Computed values

With r2SCAN, we obtain for Ge1 Mn2 W1 (P4/mmm) (+2.25% (001) biaxial strain, out-of-plane dimension fixed) a density of states within about 0.2 eV of the Fermi level of 0.320 states/eV per atom, a mean Fermi velocity of 3.962 10⁵ m/s, an energy relative to the unstrained cell of 22.51 meV/atom and a mean in-plane stress, positive in tension of 12.35 GPa.
Calculations on Hg2MgSSe2 (P-3m1) (on the lattice of Cd2MgSSe2) with SCAN+rVV10 yield a density of states within about 0.2 eV of the Fermi level of 0.360 states/eV per atom.
With HSE06, we obtain for Se4 Ti5 (I4/m) (under 7.5 GPa pressure) a density of states within about 0.2 eV of the Fermi level of 0.489 states/eV per atom.
Calculations on Au5 Cu4 Pd1 (Cmmm) with LDA yield a density of states within about 0.2 eV of the Fermi level of 0.277 states/eV per atom.
With PBEsol, we obtain for C1 V2 (P-3m1) (+1.2% axial strain in the [0001] direction) a density of states within about 0.2 eV of the Fermi level of 0.515 states/eV per atom, a mean Fermi velocity of 2.123 10⁵ m/s, an energy relative to the unstrained cell of 1.977 meV/atom and a uniaxial stress, positive in tension of 5.051 GPa.
Calculations on Co2 Ga1 Pt1 Sc4 (R-3m) with TM yield a density of states within about 0.2 eV of the Fermi level of 0.415 states/eV per atom, a spin polarisation near the Fermi level of 23.30 % and a largest spin moment on one atom of 1.290 μB.
With OFR2, we obtain for Mo1 Pd1 (Pmma) a density of states within about 0.2 eV of the Fermi level of 0.811 states/eV per atom and a mean Fermi velocity of 3.632 10⁵ m/s.
Calculations on As3 B2 Ga2 Sb1 (P3m1) (+2% equibiaxial strain in (10-10)) with PBEsol yield a density of states within about 0.2 eV of the Fermi level of 0.229 states/eV per atom, an energy relative to the unstrained cell of 6.959 meV/atom and a mean in-plane stress, positive in tension of 2.919 GPa.
Calculations on Ag1 La1 Ni4 (F-43m) (with the lattice vectors of LaPt4Ag) with HSE06 yield a density of states within about 0.2 eV of the Fermi level of 0.397 states/eV per atom, a spin polarisation near the Fermi level of -52.89 % and a largest spin moment on one atom of 0.769 μB.
Calculations on Cd5S3Se2 (Immm) (+2.25% shear strain between [001] and [100]) with vdW-DF-cx yield a density of states within about 0.2 eV of the Fermi level of 0.197 states/eV per atom.
Calculations on PtCu3Al (Imm2) with optPBE-vdW yield a density of states within about 0.2 eV of the Fermi level of 0.323 states/eV per atom.
Calculations on Ba1 Ge1 Ir1 O6 (P312) (+2% equibiaxial strain in (0001)) with vdW-DF-C09 yield a density of states within about 0.2 eV of the Fermi level of 0.673 states/eV per atom, a spin polarisation near the Fermi level of 33.27 % and a largest spin moment on one atom of 0.761 μB.
Calculations on cubic Laves phase LaFe2 with r2SCAN+rVV10 yield a density of states within about 0.2 eV of the Fermi level of 0.963 states/eV per atom, a spin polarisation near the Fermi level of -58.04 % and a largest spin moment on one atom of 2.620 μB.
With PBEsol, we obtain for Co2Cu5Al (R-3m) (-1.5% uniaxial strain along [0001]) a density of states within about 0.2 eV of the Fermi level of 0.639 states/eV per atom, a spin polarisation near the Fermi level of -45.15 %, a largest spin moment on one atom of 1.556 μB, an energy relative to the unstrained cell of 2.216 meV/atom and a uniaxial stress, positive in tension of -4.020 GPa.
With r2SCAN, we obtain for Fe1 Pd2 Pt1 (P3m1) (with the lattice vectors of FeCoPd2) a density of states within about 0.2 eV of the Fermi level of 0.779 states/eV per atom, a mean Fermi velocity of 4.092 10⁵ m/s, a spin polarisation near the Fermi level of -20.26 % and a largest spin moment on one atom of 3.076 μB.
Calculations on Mg4ZrAg5 (P4/mmm) with LAK yield a density of states within about 0.2 eV of the Fermi level of 0.463 states/eV per atom.
With PBEsol, we obtain for Nb4CrMn3 (P4/mmm) a density of states within about 0.2 eV of the Fermi level of 0.685 states/eV per atom, a spin polarisation near the Fermi level of -6.74 % and a largest spin moment on one atom of 0.192 μB.
Calculations on Ge1 Rh4 Sc2 Zn1 (R-3m) with rev-vdW-DF2 yield a density of states within about 0.2 eV of the Fermi level of 0.147 states/eV per atom.
Calculations on Ni3 P2 (P-4m2) with LDA yield a density of states within about 0.2 eV of the Fermi level of 0.735 states/eV per atom.
With r2SCAN, we obtain for B3 C1 Hf2 (Imm2) a density of states within about 0.2 eV of the Fermi level of 0.272 states/eV per atom.
With r2SCAN+D3(BJ), we obtain for TiSe3 (titanium triselenide) (Cmcm) a density of states within about 0.2 eV of the Fermi level of 0.066 states/eV per atom.
Calculations on Ba2 Ge4 Ni1 Pt1 Ru2 (P-4m2) (+1.5% equibiaxial strain in (001)) with optB88-vdW yield a density of states within about 0.2 eV of the Fermi level of 0.417 states/eV per atom.
With OFR2, we obtain for MoC (F-43m) a density of states within about 0.2 eV of the Fermi level of 0.632 states/eV per atom, a mean Fermi velocity of 3.622 10⁵ m/s and an energy relative to the WC type structure of 615.1 meV/atom.
Calculations on Cu2 Si4 V1 Zr1 (P4mm) with HSE06 yield a density of states within about 0.2 eV of the Fermi level of 0.145 states/eV per atom.